DFT results

Formula  Symmetry  Method  Remark  ΔE_mix vs. C2/m HfMoSn2Se8 and C2/m HfMoZr2Se8 [meV/atom]
SnZrMoHfSe8  P-1  optB88-vdW  doubtful: it includes the strain energy of another functional's geometry  6.606